DFT results

We ran r2SCAN on Zr3NiIr2Zn2Ga (Amm2) and found that its formation energy is -0.72 eV/atom.